α-quartz GeO2 [P3121], Au on Ge's site / HSE06 / Au–O nearest-neighbour bond length for charge -3: 1.99 angstrom / off-center distance of the Au dopant, charge state -3: 1.19 angstrom